DFT results

A neutral Hf-on-Pt antisite in HfPtS2Se2 (space group P-3m1) (24-atom cell, from the pure elements) was studied in rev-vdW-DF2, where its formation energy equals -2.27 eV. A neutral missing strontium atom (VSr) in a sheet of SrO4Cl2 (28-atom supercell, referenced to the pure elements) was studied in WC, where its formation energy equals 8.78 eV. Within HSE06, a neutral sulfur antisite on the palladium site (SPd) (6-fold site) in Pd3S4 (space group Fd-3m) (in the sulfur-rich limit, using a cell of 56 atoms) (remark: doubtful: it includes the strain energy of another functional's geometry) is found to have a formation energy of 2.32 eV. A neutral missing selenium atom (VSe) (site 3 of 4) in ReWNb2Se8 (space group Pmm2) (24-atom supercell, referenced to the pure elements) was studied in LDA (remark: doubtful: it includes the strain energy of another functional's geometry), where its formation energy equals 3.23 eV. A neutral Lu vacancy (17-fold site) in Lu5Si3O (space group Fmmm) (36-atom cell, from the pure elements) was studied in HSE06 (remark: doubtful: it includes the strain energy of another functional's geometry), where its formation energy equals 2.19 eV. Within r2SCAN, a neutral missing silver atom (VAg) (10-fold site) in Ga2Ag3Au8 (space group Cmmm) (26-atom supercell, referenced to the pure elements) is found to have a formation energy of 0.69 eV. Within MACE-MPA-0 (machine-learned potential), a neutral Ni vacancy (site 1 of 4) in Fe4PdNi7 (space group P-1) (24-atom cell, from the pure elements) is found to have a formation energy of 1.45 eV. A neutral tungsten antisite on the hafnium site (WHf) in WHfC (space group P31m) (27-atom supercell, referenced to the pure elements) was studied in PBEsol, where its formation energy equals 0.74 eV. Within r2SCAN+D3(BJ), a neutral missing selenium atom (VSe) (next to 1 Hf and 2 Zr) in ordered Hf0.25Zr0.75SSe (space group P3m1) (36-atom supercell, referenced to the pure elements) is found to have a formation energy of 3.35 eV. Neutral interstitial potassium (K_i) in Na2KSbCl6 (space group R3) (30-atom supercell, referenced to the pure elements) was studied in MS0 (remark: doubtful: it includes the strain energy of another functional's geometry), where its formation energy equals -0.54 eV. A neutral interstitial xenon atom (Xe_i) in GeS2-II (in the germanium-rich limit, using a cell of 30 atoms) was studied in PET-OMat-S (machine-learned potential), where its formation energy equals 2.80 eV. A neutral missing aluminum atom (VAl) (4-fold site) in Al2In4N5As (space group Cm) (36-atom supercell, referenced to the pure elements) was studied in HSE06 (remark: doubtful: it includes the strain energy of another functional's geometry), where its formation energy equals 6.90 eV. Within LDA, a neutral silver antisite on the titanium site (AgTi) in TiAg2MgSe4 (space group I-4) (32-atom supercell, referenced to the pure elements) (remark: doubtful: it includes the strain energy of another functional's geometry) is found to have a formation energy of 4.23 eV. A neutral interstitial lithium atom (Li_i) in MnRbI3 (space group P-1) (30-atom supercell, referenced to the pure elements) was studied in r2SCAN (remark: doubtful: it includes the strain energy of another functional's geometry), where its formation energy equals 0.25 eV. A neutral missing cobalt atom (VCo) in ordered Hf0.5Ti0.5IrCoZn (space group P-4m2) (32-atom supercell, referenced to the pure elements) was studied in r2SCAN, where its formation energy equals 0.99 eV. A neutral molybdenum antisite on the tungsten site (MoW) (next to 8 W) in Mo2W5Ta (space group I4/mmm) (32-atom supercell, referenced to the pure elements) was studied in PET-OMat-S (machine-learned potential), where its formation energy equals 0.00 eV. Within r2SCAN, a neutral missing zinc atom (VZn) (site 1 of 2) in ordered Mg0.25Cd0.5Zn0.25O (space group Cm) (32-atom supercell, referenced to the pure elements) is found to have a formation energy of 6.07 eV. A neutral Sb vacancy in Hf5Co2Sb (space group Fmmm) (32-atom cell, from the pure elements) was studied in vdW-DF2 (remark: doubtful: it includes the strain energy of another functional's geometry), where its formation energy equals 2.60 eV. Within LDA, neutral interstitial silver (Ag_i) in Ag4Au5 (space group I4/mmm) (in the gold-rich limit, using a cell of 27 atoms) (remark: doubtful: it includes the strain energy of another functional's geometry) is found to have a formation energy of 3.62 eV. A neutral missing oxygen atom (VO) in Bi2Ba4O (space group P21/m) (28-atom supercell, referenced to the pure elements) was studied in r2SCAN, where its formation energy equals 6.10 eV. Within optB88-vdW, a neutral Te vacancy (site 2 of 3) in Cd2HgTe3 (space group P-4m2) (24-atom cell, from the pure elements) (remark: doubtful: it includes the strain energy of another functional's geometry) is found to have a formation energy of 1.48 eV. A neutral tin antisite on the rhodium site (SnRh) (10-fold site) in SnRhHf (space group P-62c) (36-atom supercell, referenced to the pure elements) was studied in PBEsol, where its formation energy equals 2.49 eV. A neutral interstitial nitrogen atom (N_i) in Al6Cu3Sr2 (space group P31m) (33-atom supercell, referenced to the pure elements) was studied in LDA (remark: doubtful: it includes the strain energy of another functional's geometry), where its formation energy equals -1.79 eV. Within SCAN, a neutral interstitial carbon atom (C_i) in A15 Mo3Ge (in the germanium-rich limit, using a cell of 32 atoms) (remark: doubtful: it includes the strain energy of another functional's geometry) is found to have a formation energy of 4.44 eV. A neutral missing tellurium atom (VTe) (site 3 of 4) in Bi4InTe7 (space group P-3m1) (36-atom supercell, referenced to the pure elements) was studied in r2SCAN+D3(BJ), where its formation energy equals 1.83 eV. A neutral S vacancy in Mg4STe3 (space group Pmm2) (32-atom cell, from the pure elements) was studied in r2SCAN, where its formation energy equals 4.80 eV. A neutral sulfur antisite on the selenium site (SSe) (site 2 of 3) in ordered GeS0.25Se0.75 (space group P21/m) (32-atom supercell, referenced to the pure elements) was studied in LAK (remark: doubtful: it includes the strain energy of another functional's geometry), where its formation energy equals -0.37 eV. Within SevenNet-l3i5 (machine-learned potential), a neutral missing fluorine atom (VF) (10-fold site) in Pb2SrF6 (space group Immm) (36-atom supercell, referenced to the pure elements) is found to have a formation energy of 4.59 eV. Within MACE-MPA-0 (machine-learned potential), neutral interstitial gallium (Ga_i) in Ga4Eu (space group I4/mmm) (in the gallium-rich limit, using a cell of 25 atoms) is found to have a formation energy of 2.42 eV. Neutral interstitial iodine (I_i) in ordered AuBr0.5I0.5 (space group Cmme) (32-atom supercell, referenced to the pure elements) was studied in rev-vdW-DF2 (remark: doubtful: it includes the strain energy of another functional's geometry), where its formation energy equals 1.18 eV. Neutral interstitial phosphorus (P_i) in ordered LaP0.5As0.5 (space group P4/mmm) (32-atom supercell, referenced to the pure elements) was studied in vdW-DF2 (remark: doubtful: it includes the strain energy of another functional's geometry), where its formation energy equals 2.74 eV. Within LDA, a neutral missing bromine atom (VBr) in RuCs2Cl5Br (space group I4mm) (36-atom supercell, referenced to the pure elements) (remark: doubtful: it includes the strain energy of another functional's geometry) is found to have a formation energy of 1.84 eV.